We ran r2SCAN on PtScGe [Pnma, orthorhombic] and found that its crystallographic density Dx is 9.97 g/cm³, its energy above the lowest-energy combination of other phases is -98 meV atom⁻¹, its energy of cohesion is 5.68 eV per atom and its N(EF) is 0.37 per eV per atom.

We ran r2SCAN+rVV10 on Hg2AlF5·2H2O [I4cm] and found that its crystallographic density Dx is 6.02 g/cm³ and its energy of cohesion is 3.75 eV per atom.

We ran r2SCAN on YbRu2SiP [I4mm] and found that its crystallographic density Dx is 9.04 g/cm³, its energy above the lowest-energy combination of other phases is -48 meV atom⁻¹, its energy of cohesion is 5.56 eV per atom and its N(EF) is 0.77 per eV per atom.

We ran r2SCAN+rVV10 on aluminium thiophosphate [I222, orthorhombic] and found that its crystallographic density Dx is 2.11 g/cm³ and its energy of cohesion is 3.94 eV per atom.

When BaO [P63/mmc] is calculated with r2SCAN+rVV10, the crystallographic density Dx is 5.19 g/cm³, the energy above the lowest-energy combination of other phases is 69 meV atom⁻¹ and the energy of cohesion is 5.30 eV per atom. In experiments on BaO (Fm-3m), the cohesive energy is 983 kJ/mol (298.15 K, enthalpy of atomisation at 298 K). In experiments on BaO (halite, Fm-3m), the density is 6.09 g/cm³ (calculated from molar volume).

When KScMo2O8 [P-3m1] is calculated with r2SCAN, the crystallographic density Dx is 3.22 g/cm³, the energy above the lowest-energy combination of other phases is -12 meV atom⁻¹ and the energy of cohesion is 5.82 eV per atom. Measurements on it find a density of 3.22 g/cm³ (directly measured density).

When PbSCNCl [Pnma, orthorhombic] is calculated with r2SCAN, the crystallographic density Dx is 4.74 g/cm³, the energy above the lowest-energy combination of other phases is 174 meV atom⁻¹ and the energy of cohesion is 4.28 eV per atom.

We ran r2SCAN on Ga4SiP2S [I-4, tetragonal] and found that its crystallographic density Dx is 3.98 g/cm³, its energy above the lowest-energy combination of other phases is 36 meV atom⁻¹ and its energy of cohesion is 3.64 eV per atom.

When ScLa3Sb2 [P-4m2, tetragonal] is calculated with r2SCAN, the crystallographic density Dx is 6.18 g/cm³, the energy of cohesion is 4.46 eV per atom and the N(EF) is 0.891 per eV per atom.

When LaPb [P4/mmm] (no spin) is calculated with r2SCAN, the crystallographic density Dx is 9.08 g/cm³, the energy of cohesion is 4.11 eV per atom and the N(EF) is 0.928 per eV per atom.

We ran r2SCAN+rVV10 on KSnBiAs2 [P3m1] and found that its crystallographic density Dx is 5.73 g/cm³, its energy above the lowest-energy combination of other phases is 19 meV atom⁻¹ and its energy of cohesion is 2.93 eV per atom.

When AlCu3O2 [P-3m1, trigonal] is calculated with rev-vdW-DF2, the crystallographic density Dx is 6.38 g/cm³, the energy above the lowest-energy combination of other phases is 97 meV atom⁻¹ and the N(EF) is 0.19 per eV per atom.

When CdAgRbS2 [P21/c, monoclinic] is calculated with r2SCAN+rVV10, the crystallographic density Dx is 5.04 g/cm³, the energy above the lowest-energy combination of other phases is 14 meV atom⁻¹ and the energy of cohesion is 3.10 eV per atom.

We ran vdW-DF-cx on NbSe2Br2 [P-1] and found that its crystallographic density Dx is 5.32 g/cm³ and its energy above the lowest-energy combination of other phases is -14 meV atom⁻¹.

We ran r2SCAN+rVV10 on ZrBr [R-3m] and found that its crystallographic density Dx is 5.66 g/cm³, its energy above the lowest-energy combination of other phases is -45 meV atom⁻¹, its energy of cohesion is 4.91 eV per atom and its N(EF) is 0.16 per eV per atom.

When Li3Ge2 [P4/mbm] is calculated with PBEsol, the crystallographic density Dx is 3.37 g/cm³ and the N(EF) is 0.25 per eV per atom.

We ran r2SCAN on YAlSi [P-6m2] and found that its crystallographic density Dx is 3.97 g/cm³, its energy above the lowest-energy combination of other phases is 8 meV atom⁻¹, its energy of cohesion is 4.79 eV per atom and its N(EF) is 0.12 per eV per atom.

We ran r2SCAN on Nd2Si2O7 [P21/c] and found that its crystallographic density Dx is 5.55 g/cm³ and its energy above the lowest-energy combination of other phases is -36 meV atom⁻¹. In experiments on it, the density is 5.04 g/cm³ (type G (pseudo-orthorhombic, P21/n), powder, X-ray density).

When SrUO4 [R-3m] is calculated with r2SCAN+rVV10, the crystallographic density Dx is 7.94 g/cm³ and the energy of cohesion is 6.72 eV per atom.

When Ni2YCaO4 [P4/mmm, tetragonal] is calculated with r2SCAN, the crystallographic density Dx is 5.64 g/cm³, the energy above the lowest-energy combination of other phases is 132 meV atom⁻¹, the energy of cohesion is 5.68 eV per atom and the N(EF) is 0.11 per eV per atom.

When RbSb3Te5 [Pnma] is calculated with r2SCAN+rVV10, the crystallographic density Dx is 5.55 g/cm³, the energy above the lowest-energy combination of other phases is -1 meV atom⁻¹ and the energy of cohesion is 2.76 eV per atom.

We ran r2SCAN on Ce2AsON [I-4m2] and found that its crystallographic density Dx is 6.96 g/cm³, its energy above the lowest-energy combination of other phases is 10 meV atom⁻¹ and its energy of cohesion is 5.94 eV per atom.

We ran r2SCAN on YAsS [C2/m] and found that its crystallographic density Dx is 5.21 g/cm³, its energy of cohesion is 5.11 eV per atom and its N(EF) is 0.005 per eV per atom.

When SnTiO3Te [R-3, rhombohedral] is calculated with r2SCAN, the crystallographic density Dx is 4.37 g/cm³, the energy of cohesion is 5.10 eV per atom and the N(EF) is 0.316 per eV per atom.